| compound | space group | method | bulk modulus [GPa] |
|---|---|---|---|
| trigonal K1 N1 O2 Zr2 | P-3m1, no. 164 | PBEsol | 145 |